Relaxed structures from a DFT study of these cases:
- an O vacancy with 2 N in place of 2 O beside it near the interface of amorphous HfO2 on amorphous In2O3
- an O vacancy near the interface of amorphous HfO2 on amorphous In2O3

They can include metastable forms and reference structures, such as a clean host or a free molecule. Learned potentials proposed many of the starting structures, and made any amorphous part.

A periodic cell (Hf40In52N2O155, charge +1, net moment 1 μB), relaxed in r2SCAN:
249
Lattice="11 0 0 0 11 0 0 0 26.2338" pbc="T T T"
O 9.551 7.154 0.242
Hf 7.735 8.166 0.191
Hf 5.596 5.501 0.306
O 5.868 9.488 0.256
O 0.04 4.6 0.425
O 1.125 0.863 0.55
In 1.848 5.719 0.515
O 3.915 6.474 0.524
In 9.907 0.271 0.612
O 7.794 0.857 0.727
O 2.769 3.712 0.999
O 2.805 9.672 1.1
In 5.776 0.381 1.369
In 4.349 8.315 1.394
In 0.822 2.959 1.466
O 3.822 1.29 1.59
O 6.531 7.217 1.641
O 8.691 9.302 1.674
In 10.737 8.315 1.841
O 9.977 2.007 1.88
In 8.019 2.894 2.024
O 5.629 4.646 2.094
O 1.49 7.2 2.071
In 2.154 0.162 2.42
O 6.17 2.077 2.568
In 4.231 3.113 2.66
O 1.067 4.715 2.978
O 0.209 10.197 2.969
O 8.374 4.747 3.066
O 5.652 10.227 3.227
O 1.438 1.954 3.313
In 7.471 9.187 3.305
In 6.6 5.93 3.415
O 4.256 7.542 3.372
In 10.264 5.377 3.716
In 2.407 6.408 3.761
O 10.183 7.559 3.846
In 10.359 1.392 3.9
O 8.321 1.97 4.034
O 3.532 4.517 4.194
In 6.434 0.986 4.499
O 7.186 7.578 4.481
O 2.654 10.525 4.478
O 4.487 2.046 4.56
O 10.455 3.37 4.81
In 1.607 3.571 4.784
In 4.216 9.062 4.833
In 0.708 9.441 4.896
O 7.885 10.386 4.962
O 2.233 8.014 5.264
O 6.522 5.008 5.388
In 8.365 3.586 5.477
O 10.762 0.331 5.635
O 1.253 5.58 5.598
In 8.945 7.546 5.636
O 9.303 5.528 5.72
In 4.893 3.76 5.778
In 3.284 0.986 5.921
O 6.817 2.329 6.183
O 4.992 10.707 6.187
N 1.894 2.426 6.583
O 4.62 7.947 6.616
O 10.387 8.86 6.566
In 8.947 10.534 6.684
In 2.678 6.664 6.954
In 10.761 5.037 7.135
In 6.043 6.379 7.092
O 4.252 5.237 7.179
O 7.63 7.809 7.21
In 0.16 1.713 7.437
O 4.389 2.422 7.376
O 9.555 3.223 7.438
In 6.037 1.353 7.835
In 5.507 9.369 7.964
O 1.614 4.959 8.142
O 7.24 10.672 8.107
N 9.938 0.305 8.408
In 2.907 3.394 8.449
O 10.196 6.592 8.498
O 7.279 5.152 8.617
O 1.871 7.607 8.599
In 0.127 8.638 8.633
O 4.431 10.987 9.043
In 8.178 7.133 9.14
O 5.883 7.657 9.109
O 1.471 2 9.435
In 8.659 3.51 9.383
O 6.574 2.352 9.609
O 9.388 8.888 9.716
O 10.511 4.266 9.917
In 0.933 5.875 9.852
In 2.523 0.28 9.961
In 8.496 10.825 10.039
O 3.946 4.109 10.123
In 5.942 4.451 10.115
O 1.219 9.774 10.324
O 9.236 1.825 10.674
O 6.53 10.036 10.842
In 5.484 0.873 10.868
In 0.261 2.759 11.124
O 7.833 7.316 11.217
In 5.577 7.991 11.162
O 7.769 4.269 11.287
O 3.471 7.372 11.258
O 0.359 7.113 11.411
O 3.554 1.062 11.561
O 1.642 4.714 11.592
O 5.671 5.872 11.673
In 9.607 8.257 11.846
In 1.902 8.527 11.915
In 3.639 5.363 11.979
O 8.932 10.271 12.078
O 6.657 1.217 12.503
In 8.206 2.606 12.458
In 7.584 5.855 12.743
O 0.902 1.54 12.782
O 10.183 3.659 12.868
In 0.141 5.489 12.965
O 4.446 3.684 13.124
In 2.949 2.295 13.165
O 5.787 8.637 13.178
In 7.07 10.275 13.199
O 0.166 9.003 13.276
O 9.434 6.771 13.421
O 3.093 9.061 13.543
In 10.27 10.864 13.547
O 9.209 1.585 14.037
O 7.184 3.513 14.195
O 1.577 3.895 14.226
O 3.937 6.078 14.156
Hf 0.081 2.623 14.611
O 6.641 6.043 14.578
O 8.792 9.367 14.649
O 3.597 1.025 14.667
O 0.745 6.406 14.745
Hf 4.501 8.086 14.729
Hf 5.37 4.322 14.826
In 2.216 10.431 14.809
O 6.864 0.345 15.142
O 0.459 0.526 15.176
Hf 10.425 7.995 15.163
Hf 2.409 5.502 15.529
Hf 7.908 2.211 15.64
O 9.663 3.639 15.658
O 1.186 8.818 15.703
O 6.189 8.448 15.813
O 3.571 3.855 15.925
O 3.842 9.741 16.076
Hf 4.906 0.62 16.212
O 5.879 2.602 16.27
O 9.196 6.531 16.259
O 3.331 7.174 16.335
Hf 7.122 6.84 16.459
Hf 8.059 10.066 16.488
O 9.117 0.823 16.59
O 0.883 2.447 16.6
O 5.683 5.359 16.723
O 10.022 9.331 16.887
Hf 9.38 4.741 17.3
Hf 0.081 0.776 17.417
O 1.729 5.056 17.374
Hf 2.269 8.536 17.379
O 8.028 3.23 17.491
O 6.243 10.722 17.487
O 3.657 1.173 17.649
Hf 2.558 3.123 17.66
O 7.811 8.368 17.757
O 1.508 10.42 17.867
Hf 6.232 3.991 18.021
O 0.66 7.485 18.111
O 7.643 5.619 18.249
O 4.388 3.454 18.556
O 10.602 4.463 18.792
Hf 9.928 8.619 18.815
O 8.49 10.373 18.809
O 10.067 1.58 19.034
O 1.486 1.677 18.956
Hf 6.575 9.671 19.128
O 3.16 9.044 19.195
Hf 2.922 0.154 19.379
Hf 1.21 5.833 19.366
O 5.833 7.833 19.359
O 2.125 3.897 19.641
O 3.152 6.266 19.566
O 9.062 7.19 19.892
O 4.962 10.708 19.914
Hf 0.235 2.939 20.137
O 6.128 4.472 20.088
Hf 7.149 6.403 20.215
O 10.521 9.911 20.229
Hf 8.944 0.602 20.421
Hf 4.09 3.674 20.529
Hf 4.035 7.67 20.498
O 7.21 1.801 20.581
O 0.513 7.423 20.632
O 3.677 1.705 20.778
O 7.199 10.242 21.051
O 0.293 4.917 21.187
O 1.939 10.76 21.211
O 9.587 2.492 21.339
O 8.435 5.134 21.285
Hf 5.633 0.777 21.526
O 5.492 6.662 21.512
Hf 0.864 9.102 21.713
Hf 7.461 3.485 21.83
Hf 9.911 6.53 21.831
O 1.101 2.475 21.994
O 3.209 4.733 21.988
O 7.816 7.597 21.981
O 2.8 8.065 22.032
O 5.38 2.852 22.149
O 9.35 0.123 22.361
O 10.032 8.528 22.62
O 4.276 10.923 22.722
Hf 2.492 1.069 22.82
Hf 8.067 9.562 22.874
Hf 1.333 4.453 23.023
O 6.48 4.779 23.199
O 0.666 6.467 23.208
Hf 10.257 1.792 23.276
Hf 6.517 6.8 23.374
O 6.809 0.317 23.506
O 8.228 2.765 23.502
Hf 4.463 4.396 23.616
O 6.194 8.828 23.649
O 0.841 0.603 23.825
O 3.007 2.83 23.819
O 1.184 9.049 23.794
O 9.225 6.289 23.883
O 10.771 3.665 24.008
O 4.594 6.432 23.981
Hf 2.658 7.324 23.99
O 2.514 5.242 24.515
Hf 5.065 10.317 24.524
Hf 10.502 7.887 24.657
O 8.619 9.026 24.785
O 3.178 0.433 24.858
O 3.561 8.919 24.897
O 9.401 1.125 25.005
Hf 7.477 1.772 25.101
In 9.451 4.78 25.344
O 6.927 6.562 25.418
O 5.003 3.889 25.512
Hf 1.816 10.091 25.539
O 5.525 1.141 25.572
O 1.315 7.414 25.592
In 3.557 2.242 25.875
O 7.896 3.604 26.182
O 10.902 9.512 26.217

A periodic cell (Hf40In52N2O155, charge +3, net moment 1 μB), relaxed in r2SCAN:
249
Lattice="11 0 0 0 11 0 0 0 26.2338" pbc="T T T"
Hf 7.699 8.164 0.176
Hf 5.517 5.529 0.271
O 9.51 7.176 0.296
O 5.832 9.507 0.253
O 1.073 0.81 0.532
O 10.94 4.568 0.485
In 1.812 5.639 0.518
In 9.795 0.206 0.602
O 3.833 6.483 0.592
O 7.733 0.857 0.7
O 2.689 3.662 0.98
O 2.7 9.577 1.164
In 0.738 2.812 1.256
In 5.753 0.386 1.365
In 4.366 8.336 1.412
O 3.794 1.27 1.572
O 6.452 7.269 1.632
O 8.647 9.382 1.638
In 10.644 8.375 1.842
O 9.898 1.954 1.868
In 7.969 2.93 2.007
O 5.574 4.677 2.066
O 1.492 7.294 2.113
In 2.125 0.174 2.406
O 6.151 2.081 2.563
In 4.208 3.133 2.606
O 1.097 5.142 2.872
O 0.193 10.222 3.01
O 8.232 4.787 3.067
O 1.396 2.057 3.209
O 5.641 10.245 3.236
In 7.494 9.26 3.312
In 6.459 6.028 3.411
O 4.301 7.577 3.435
In 10.137 5.437 3.563
O 10.027 7.551 3.724
In 10.325 1.47 3.898
In 2.481 6.532 3.872
O 8.293 2.072 4.09
O 3.506 4.594 4.153
O 2.686 10.523 4.429
In 6.409 1.05 4.512
O 4.44 2.156 4.504
O 7.103 7.673 4.497
O 10.472 3.53 4.593
In 1.582 3.717 4.614
In 4.344 9.123 4.904
In 0.744 9.519 4.924
O 7.941 10.492 4.922
In 8.285 3.695 5.447
O 6.44 5.141 5.392
O 2.291 8.1 5.351
O 1.307 5.633 5.627
In 8.875 7.57 5.612
O 10.777 0.448 5.655
O 9.276 5.564 5.689
In 3.293 1.002 5.795
In 4.838 3.843 5.763
O 5.097 10.902 6.098
O 6.67 2.501 6.188
N 1.72 2.314 6.266
O 10.364 8.833 6.412
In 9.009 10.545 6.658
O 4.68 8.117 6.759
In 2.675 6.75 7.033
In 10.761 5.083 7.074
In 6.027 6.439 7.139
O 4.225 5.29 7.233
O 4.122 2.464 7.304
O 9.588 3.203 7.331
O 7.628 7.892 7.27
In 0.181 1.781 7.59
In 5.883 1.367 7.748
O 7.388 10.84 8.046
O 1.601 4.928 8.135
In 5.733 9.342 8.244
N 10.468 10.924 8.243
O 10.211 6.617 8.451
In 3.02 3.572 8.629
O 7.339 5.099 8.574
In 0.15 8.854 8.628
O 1.79 7.631 8.655
O 4.413 0.047 8.927
In 8.24 7.07 9.15
O 5.907 7.432 9.162
In 8.631 3.423 9.286
O 1.547 2.072 9.353
O 6.493 2.348 9.526
O 10.484 4.206 9.808
In 0.836 5.909 9.814
O 9.379 8.873 9.754
In 2.522 0.294 9.925
In 8.426 10.747 10.049
In 6.033 4.503 10.143
O 4.056 4.137 10.249
O 1.27 9.805 10.436
O 6.405 9.894 10.405
O 9.27 1.691 10.498
In 5.484 0.815 10.795
In 0.298 2.823 11.104
O 7.833 4.175 11.246
O 7.874 7.211 11.233
In 5.628 7.877 11.216
O 3.512 7.321 11.295
O 0.382 7.083 11.449
O 3.576 1.09 11.503
O 1.631 4.675 11.521
O 5.729 5.797 11.79
In 9.616 8.201 11.87
In 1.938 8.492 11.938
In 3.647 5.338 12.037
O 8.883 10.194 12.091
O 6.782 0.999 12.34
In 8.226 2.506 12.399
O 0.896 1.524 12.716
O 10.176 3.634 12.82
In 7.672 5.727 12.785
In 0.183 5.455 12.99
In 2.955 2.248 13.164
O 4.426 3.652 13.157
O 5.787 8.685 13.154
O 0.159 8.986 13.289
O 9.466 6.725 13.45
In 7.155 10.204 13.392
In 10.372 10.894 13.4
O 3.093 9.046 13.571
O 9.223 1.539 13.998
O 7.175 3.448 14.105
O 1.563 3.882 14.2
O 3.974 6.063 14.185
Hf 0.074 2.604 14.613
O 6.726 5.974 14.612
O 3.61 0.994 14.662
O 0.777 6.408 14.747
O 8.779 9.328 14.708
Hf 5.381 4.306 14.832
Hf 4.495 8.088 14.752
In 2.222 10.409 14.854
O 0.466 0.516 15.13
O 6.875 0.37 15.166
Hf 10.437 7.995 15.175
Hf 7.919 2.226 15.619
O 9.656 3.645 15.621
Hf 2.423 5.497 15.552
O 1.19 8.799 15.731
O 6.196 8.429 15.794
O 3.562 3.837 15.927
O 3.862 9.733 16.095
Hf 4.905 0.617 16.23
O 5.891 2.62 16.248
O 9.231 6.541 16.29
O 3.334 7.174 16.343
Hf 7.14 6.833 16.462
Hf 8.087 10.089 16.538
O 9.128 0.854 16.584
O 0.871 2.428 16.592
O 5.674 5.367 16.731
O 10.057 9.397 16.933
Hf 9.392 4.735 17.297
Hf 0.078 0.743 17.417
O 1.725 5.048 17.384
Hf 2.266 8.512 17.416
O 8.028 3.239 17.467
O 6.243 10.708 17.49
O 3.662 1.176 17.654
Hf 2.551 3.106 17.663
O 7.824 8.366 17.767
O 1.548 10.414 17.853
Hf 6.231 3.995 18.02
O 0.652 7.476 18.14
O 7.651 5.613 18.252
O 4.383 3.456 18.555
O 10.599 4.44 18.798
Hf 9.919 8.603 18.828
O 8.47 10.375 18.818
O 10.069 1.546 19.039
O 1.482 1.658 18.951
Hf 6.558 9.658 19.14
O 3.155 9.022 19.23
Hf 2.918 0.139 19.386
Hf 1.202 5.812 19.384
O 5.829 7.819 19.393
O 3.146 6.242 19.588
O 2.117 3.876 19.651
O 9.065 7.165 19.909
O 4.956 10.713 19.907
Hf 0.227 2.913 20.137
O 6.129 4.462 20.091
Hf 7.146 6.387 20.221
O 10.511 9.881 20.244
Hf 8.932 0.589 20.428
Hf 4.08 3.669 20.526
Hf 4.024 7.642 20.532
O 7.203 1.785 20.591
O 0.519 7.397 20.664
O 3.664 1.697 20.788
O 7.181 10.224 21.06
O 0.281 4.891 21.2
O 1.933 10.731 21.215
O 9.581 2.47 21.344
O 8.425 5.12 21.306
Hf 5.62 0.769 21.526
O 5.48 6.626 21.546
Hf 0.854 9.077 21.733
Hf 7.456 3.469 21.834
Hf 9.906 6.51 21.839
O 1.087 2.446 22.002
O 3.202 4.721 22.005
O 7.806 7.583 21.992
O 2.796 8.03 22.077
O 5.374 2.843 22.153
O 9.337 0.099 22.368
O 10.024 8.501 22.642
O 4.264 10.902 22.723
Hf 2.481 1.041 22.812
Hf 8.054 9.54 22.875
Hf 1.326 4.425 23.026
O 6.48 4.749 23.231
O 0.644 6.426 23.238
Hf 10.253 1.755 23.274
Hf 6.517 6.772 23.382
O 6.796 0.3 23.507
O 8.246 2.772 23.512
Hf 4.462 4.366 23.613
O 6.184 8.8 23.674
O 0.832 0.546 23.817
O 3.007 2.797 23.815
O 1.166 8.988 23.832
O 9.197 6.264 23.906
Hf 2.642 7.282 24.03
O 10.796 3.612 24.052
O 4.599 6.391 24.063
O 2.496 5.202 24.538
Hf 5.044 10.294 24.521
Hf 10.476 7.844 24.68
O 8.608 9.015 24.794
O 3.154 0.395 24.873
O 3.535 8.888 24.939
O 9.382 1.104 25.005
Hf 7.449 1.749 25.075
In 9.403 4.703 25.295
O 6.916 6.549 25.437
O 5.492 1.136 25.549
O 4.964 3.878 25.532
Hf 1.788 10.058 25.527
O 1.271 7.341 25.641
In 3.565 2.219 25.848
O 7.862 3.575 26.173
O 10.879 9.492 26.223

A periodic cell (Hf40In52N2O155, charge +3, net moment 1 μB), relaxed in r2SCAN:
249
Lattice="11 0 0 0 11 0 0 0 26.2338" pbc="T T T"
O 7.986 3.527 0.001
O 9.578 7.091 0.195
Hf 7.742 8.185 0.192
O 5.861 9.48 0.188
Hf 5.558 5.563 0.312
In 1.844 5.55 0.432
O 7.819 0.55 0.507
O 0.029 4.462 0.47
In 9.898 0.182 0.644
O 1.117 0.847 0.58
O 3.828 6.455 0.641
O 2.739 9.491 1.014
O 2.673 3.613 1.087
In 5.915 0.361 1.368
In 4.426 8.344 1.371
In 0.704 2.786 1.542
O 3.935 1.232 1.558
O 6.436 7.271 1.553
In 10.865 8.218 1.632
O 8.832 9.236 1.599
O 9.847 1.773 2.081
O 5.695 4.712 2.108
In 8.146 3.24 2.159
In 2.187 0.04 2.312
O 1.054 6.578 2.345
O 6.408 2.106 2.473
In 4.321 3.157 2.508
O 0.413 9.891 2.812
O 8.376 5.217 2.897
O 6.11 10.274 3.218
O 0.086 3.807 3.348
In 6.522 6.223 3.416
O 4.423 7.528 3.395
O 1.639 1.742 3.547
In 8.053 9.359 3.466
In 10.317 5.697 3.65
In 2.563 6.627 3.833
O 9.905 7.835 3.95
O 3.4 4.62 4.021
O 3.205 10.175 3.972
In 10.334 1.74 4.191
O 8.372 2.586 4.282
O 4.548 2.267 4.361
In 6.552 1.209 4.451
O 7.089 7.917 4.591
In 1.647 3.622 4.8
In 4.927 9.123 4.782
In 0.483 9.259 4.804
O 8.324 10.921 4.816
In 3.266 0.799 5.13
O 1.157 5.662 5.249
O 2.152 8.119 5.334
O 6.273 5.331 5.406
O 0.076 0.266 5.526
O 9.325 5.467 5.632
In 4.667 3.941 5.673
In 7.904 3.928 5.787
O 5.237 0.061 5.895
In 8.823 7.456 5.901
O 0.017 2.971 5.995
O 6.331 2.652 6.218
N 2.518 2.164 6.512
O 10.225 8.86 6.544
O 4.737 8.292 6.706
In 9.126 10.727 6.699
In 2.245 6.731 6.902
O 3.947 5.348 7.149
O 3.771 2.531 7.269
In 10.442 4.62 7.274
In 5.751 6.503 7.261
In 0.584 1.5 7.391
O 8.918 3.119 7.426
O 7.457 7.882 7.388
In 5.712 1.322 7.648
O 1.406 4.993 7.993
O 7.353 10.902 7.992
O 9.945 6.431 8.303
In 5.811 9.357 8.266
N 10.337 0.134 8.406
O 7.078 5.174 8.565
O 1.556 7.658 8.617
In 0.137 9.134 8.63
In 2.874 3.783 8.688
O 4.422 0.061 8.896
In 8.136 7.031 9.188
O 5.672 7.479 9.236
O 1.58 2.144 9.376
In 8.416 3.302 9.369
O 6.322 2.378 9.466
O 10.368 4.15 9.63
In 0.571 6.007 9.698
O 9.381 8.792 9.74
In 2.56 0.361 9.909
In 8.614 10.803 9.902
In 5.921 4.553 10.185
O 3.959 4.164 10.303
O 6.489 9.914 10.408
O 1.273 9.909 10.482
In 5.555 0.797 10.746
O 9.191 1.757 10.684
In 0.216 2.855 11.013
O 7.729 4.199 11.26
O 7.769 7.244 11.26
In 5.543 7.933 11.256
O 1.514 4.731 11.39
O 0.282 7.116 11.423
O 3.428 7.373 11.394
O 3.644 1.013 11.514
O 5.629 5.84 11.835
In 9.525 8.244 11.841
In 1.837 8.529 11.955
In 3.531 5.376 12.05
O 8.873 10.263 12.051
O 6.661 1.08 12.431
In 8.163 2.535 12.448
O 0.911 1.595 12.66
O 10.142 3.669 12.79
In 7.587 5.752 12.788
In 0.148 5.485 12.928
In 3 2.204 13.089
In 10.444 0.004 13.225
O 4.364 3.697 13.16
O 5.691 8.774 13.185
O 0.058 9.024 13.277
In 7.133 10.256 13.339
O 9.401 6.729 13.425
O 2.932 9.045 13.661
O 9.229 1.56 13.998
O 7.157 3.503 14.142
O 1.515 3.98 14.163
O 3.932 6.077 14.214
Hf 0.064 2.656 14.573
O 6.665 6.024 14.615
O 3.632 1.028 14.661
O 0.757 6.505 14.667
Hf 4.424 8.094 14.743
O 8.6 9.219 14.706
Hf 5.33 4.34 14.842
In 2.202 10.494 14.911
O 0.449 0.56 15.066
Hf 10.272 7.941 15.077
O 6.893 0.392 15.169
Hf 2.347 5.512 15.527
Hf 7.922 2.25 15.619
O 9.658 3.657 15.629
O 1.023 8.847 15.787
O 3.534 3.877 15.924
O 6.027 8.393 15.892
O 3.78 9.766 16.142
Hf 4.915 0.647 16.233
O 9.197 6.516 16.25
O 5.878 2.629 16.254
O 3.189 7.233 16.301
Hf 7.088 6.851 16.462
Hf 8.092 10.134 16.503
O 9.161 0.863 16.571
O 0.905 2.462 16.553
O 5.642 5.374 16.742
O 10.104 9.316 16.822
Hf 9.38 4.747 17.31
Hf 0.101 0.832 17.415
O 1.687 5.068 17.369
O 8.029 3.239 17.471
Hf 2.295 8.559 17.495
O 6.268 10.726 17.472
O 3.672 1.202 17.65
Hf 2.565 3.153 17.669
O 7.869 8.398 17.7
O 1.525 10.444 17.833
Hf 6.233 4.004 18.023
O 7.644 5.628 18.238
O 0.675 7.516 18.163
O 4.392 3.465 18.559
O 10.602 4.462 18.801
Hf 9.942 8.606 18.817
O 8.538 10.38 18.767
O 1.506 1.7 18.937
O 10.091 1.584 19.027
Hf 6.605 9.669 19.118
O 3.19 9.072 19.239
Hf 2.96 0.185 19.4
Hf 1.219 5.832 19.386
O 5.876 7.832 19.365
O 3.155 6.323 19.521
O 2.151 3.919 19.651
O 9.079 7.186 19.875
O 5.008 10.726 19.895
O 6.14 4.462 20.086
Hf 0.252 2.942 20.15
Hf 7.164 6.383 20.236
O 10.539 9.887 20.224
Hf 8.98 0.591 20.427
Hf 4.124 3.667 20.544
Hf 4.073 7.654 20.529
O 7.251 1.786 20.581
O 0.536 7.396 20.664
O 3.687 1.701 20.779
O 7.255 10.219 21.014
O 0.314 4.899 21.194
O 1.957 10.746 21.192
O 9.626 2.464 21.34
O 8.461 5.102 21.263
Hf 5.686 0.758 21.539
O 5.508 6.634 21.533
Hf 0.886 9.083 21.714
Hf 7.502 3.455 21.847
Hf 9.925 6.5 21.834
O 1.142 2.463 21.992
O 3.261 4.733 22.011
O 7.839 7.556 21.973
O 2.823 8.015 22.045
O 5.412 2.824 22.147
O 9.379 0.1 22.366
O 10.052 8.502 22.606
O 4.295 10.902 22.694
Hf 2.538 1.055 22.803
Hf 8.082 9.535 22.858
Hf 1.358 4.42 23.021
O 6.509 4.741 23.219
O 0.672 6.421 23.243
Hf 10.3 1.756 23.295
Hf 6.57 6.768 23.406
O 6.829 0.277 23.454
O 8.275 2.72 23.497
Hf 4.504 4.354 23.647
O 6.205 8.794 23.615
O 0.895 0.525 23.791
O 3.039 2.803 23.829
O 1.209 8.954 23.787
O 9.213 6.238 23.854
O 10.806 3.649 24.004
Hf 2.68 7.281 24.008
O 4.64 6.384 24.07
O 2.531 5.198 24.537
Hf 5.109 10.311 24.506
Hf 10.506 7.838 24.63
O 3.576 8.893 24.837
O 8.618 8.956 24.751
O 3.214 0.404 24.852
O 9.518 1.174 25.045
Hf 7.538 1.749 25.138
In 9.477 4.753 25.349
O 6.975 6.531 25.435
O 5.564 1.155 25.525
Hf 1.839 10.051 25.45
O 4.964 3.898 25.587
O 1.309 7.342 25.673
In 3.583 2.193 25.886
O 10.923 9.492 26.095

A periodic cell (Hf40In52N2O155, charge +3, net moment 1 μB), relaxed in r2SCAN:
249
Lattice="11 0 0 0 11 0 0 0 26.2338" pbc="T T T"
O 7.834 3.706 0.04
O 10.895 9.488 -0.001
O 9.577 7.078 0.189
Hf 7.719 8.119 0.183
Hf 5.845 5.332 0.349
O 5.882 9.389 0.333
In 1.935 5.589 0.389
O 0.074 4.545 0.489
O 4.082 6.26 0.476
O 1.113 0.849 0.591
In 9.885 0.244 0.655
O 7.788 0.853 0.753
O 2.793 3.633 1.037
In 4.139 8.226 1.081
O 2.696 9.685 1.124
In 5.783 0.311 1.427
O 3.84 1.235 1.64
In 0.829 2.906 1.554
O 6.856 6.909 1.565
O 8.751 9.268 1.643
In 10.803 8.147 1.697
O 1.662 7.144 1.932
O 10.004 1.929 1.98
In 8.064 2.837 2.094
O 5.726 4.543 2.179
In 2.162 0.161 2.485
O 6.214 1.992 2.623
In 4.303 3.046 2.707
O 1.194 4.648 3.033
O 4.438 7.531 3.106
O 0.217 10.244 3.126
O 8.508 4.649 3.245
In 7.582 9.279 3.302
O 5.717 10.243 3.346
O 1.435 1.889 3.433
In 6.741 5.916 3.404
In 2.687 6.282 3.506
O 10.392 7.476 3.732
In 10.442 5.303 3.848
In 10.364 1.252 4.061
O 8.369 1.935 4.085
O 3.605 4.516 4.231
O 7.311 7.624 4.431
In 6.487 1.011 4.592
O 4.514 2.095 4.63
In 4.371 8.993 4.625
O 2.757 10.417 4.569
In 0.916 9.071 4.695
In 1.7 3.525 4.86
O 10.543 3.276 4.954
O 8.011 10.402 4.968
O 2.494 7.742 5.068
In 8.438 3.649 5.42
O 6.583 5.197 5.395
In 9.097 7.565 5.501
O 1.143 5.493 5.684
In 5.002 3.885 5.803
O 9.352 5.564 5.798
In 3.406 0.949 5.999
O 10.417 0.492 6.08
O 6.846 2.556 6.142
O 10.667 8.739 6.317
O 5.275 0.049 6.366
O 4.836 8.332 6.526
N 1.995 2.345 6.639
In 2.67 6.503 6.833
In 8.85 10.279 6.822
In 6.112 6.705 6.912
O 4.409 5.476 7.105
O 7.92 8.071 7.167
In 10.738 5.118 7.291
In 0.11 1.908 7.367
O 4.506 2.72 7.466
O 9.546 3.294 7.547
In 6.125 1.56 7.779
In 5.462 9.628 8.138
O 1.641 4.902 8.208
O 7.362 10.94 8.237
In 0.484 8.612 8.395
In 2.85 3.261 8.516
O 2.134 7.527 8.535
O 7.363 5.203 8.595
O 10.298 6.799 8.609
N 9.975 10.008 8.682
O 4.081 0.212 8.928
O 5.972 7.698 8.948
In 8.2 7.156 9.054
O 1.187 1.944 9.382
In 8.668 3.631 9.46
O 6.49 2.368 9.687
O 9.263 9.446 9.676
In 1.118 5.912 9.923
In 2.284 0.272 10.005
O 10.512 4.417 9.979
In 5.892 4.519 9.956
O 3.915 4.085 10.138
In 7.971 0.097 10.35
O 1.212 9.631 10.394
O 6.004 10.032 10.412
O 9.209 1.853 10.622
In 5.178 0.999 10.814
In 5.439 8.011 11.017
O 7.924 7.448 11.077
In 0.201 2.83 11.154
O 3.376 7.293 11.21
O 7.692 4.298 11.3
O 0.369 7.096 11.448
O 5.667 5.948 11.53
O 3.311 1.18 11.566
O 1.642 4.672 11.65
In 9.669 8.28 11.849
In 3.667 5.322 11.991
In 1.9 8.495 12.005
O 6.806 0.953 12.144
O 8.8 10.186 12.118
In 8.126 2.634 12.47
In 7.531 5.986 12.638
O 0.777 1.538 12.785
O 10.106 3.671 12.88
In 0.075 5.49 12.971
O 4.438 3.651 13.105
O 5.775 8.589 13.054
In 2.838 2.365 13.253
O 0.144 9.043 13.289
O 9.382 6.811 13.393
In 7.056 10.168 13.398
O 3.116 9.112 13.544
In 10.247 10.904 13.492
O 9.132 1.57 14.026
O 3.921 6.073 14.119
O 7.065 3.352 14.171
O 1.507 3.872 14.245
O 6.661 5.964 14.519
Hf 10.993 2.612 14.639
O 3.577 1.036 14.665
O 0.723 6.419 14.723
Hf 4.47 8.077 14.704
O 8.773 9.368 14.695
Hf 5.351 4.296 14.823
In 2.188 10.457 14.832
O 6.815 0.354 15.138
O 0.411 0.529 15.177
Hf 10.408 8.013 15.197
Hf 2.382 5.505 15.521
O 9.567 3.639 15.649
Hf 7.869 2.204 15.684
O 6.191 8.446 15.687
O 1.18 8.828 15.692
O 3.537 3.85 15.893
O 3.829 9.741 16.078
Hf 4.869 0.619 16.241
O 9.183 6.529 16.245
O 5.847 2.598 16.31
O 3.321 7.179 16.291
Hf 7.117 6.843 16.412
Hf 8.057 10.065 16.538
O 9.095 0.828 16.607
O 0.819 2.459 16.611
O 5.67 5.371 16.683
O 10.012 9.321 16.922
Hf 9.336 4.743 17.313
Hf 0.052 0.776 17.444
O 1.708 5.057 17.355
Hf 2.271 8.544 17.372
O 7.994 3.229 17.527
O 6.234 10.73 17.491
O 3.616 1.181 17.655
Hf 2.518 3.122 17.665
O 7.738 8.366 17.713
O 1.487 10.416 17.865
Hf 6.194 4.007 18.015
O 0.663 7.477 18.068
O 7.613 5.637 18.223
O 4.346 3.479 18.541
O 10.577 4.466 18.783
O 8.486 10.344 18.832
Hf 9.98 8.615 18.866
O 1.454 1.677 18.958
O 10.033 1.586 19.053
Hf 6.559 9.674 19.145
O 3.147 9.061 19.181
Hf 1.19 5.832 19.341
O 5.807 7.85 19.347
Hf 2.897 0.159 19.395
O 3.124 6.278 19.533
O 2.094 3.899 19.633
O 9.019 7.219 19.882
O 4.946 10.723 19.913
Hf 0.202 2.944 20.147
O 6.109 4.467 20.074
Hf 7.125 6.403 20.199
O 10.532 9.946 20.248
Hf 8.925 0.603 20.451
Hf 4.078 3.678 20.526
Hf 4.011 7.674 20.472
O 7.199 1.804 20.607
O 0.46 7.459 20.559
O 3.662 1.709 20.781
O 7.179 10.253 21.073
O 0.266 4.925 21.174
O 1.928 10.772 21.227
O 8.418 5.136 21.259
O 9.567 2.498 21.37
Hf 5.612 0.791 21.524
O 5.463 6.655 21.458
Hf 0.861 9.103 21.712
Hf 9.889 6.53 21.815
Hf 7.45 3.495 21.851
O 1.082 2.479 22.002
O 3.189 4.716 21.979
O 7.795 7.592 21.994
O 2.785 8.103 22.005
O 5.365 2.858 22.149
O 9.336 0.132 22.395
O 10.028 8.527 22.6
O 4.273 10.924 22.742
Hf 2.477 1.08 22.834
Hf 8.064 9.559 22.895
Hf 1.317 4.453 22.995
O 0.727 6.506 23.125
O 6.451 4.803 23.179
Hf 10.235 1.813 23.315
Hf 6.426 6.829 23.333
O 8.206 2.792 23.546
O 6.806 0.335 23.564
Hf 4.448 4.39 23.623
O 6.175 8.855 23.652
O 3.01 2.819 23.829
O 1.192 9.073 23.802
O 0.833 0.629 23.874
O 9.321 6.255 23.867
O 4.509 6.458 23.863
O 10.775 3.685 24.029
Hf 2.626 7.332 23.955
O 2.505 5.222 24.502
Hf 5.061 10.331 24.529
Hf 10.505 7.87 24.62
O 8.64 8.997 24.779
O 3.184 0.43 24.865
O 3.553 8.882 25.013
O 9.387 1.168 25.06
Hf 7.452 1.781 25.132
O 6.903 6.575 25.327
In 9.488 4.81 25.411
O 5.067 3.808 25.479
Hf 1.766 10.156 25.541
O 5.524 1.077 25.641
O 1.289 7.338 25.568
In 3.59 2.218 25.901
